Calculated properties

| Compound | Space group | Case | Functional | Cell volume per atom [Å^3/atom] |
|---|---|---|---|---|
| hexagonal YPdAl | P-62m | -1% biaxial strain in the (11-20) plane | GGA-PBE | 19.9 |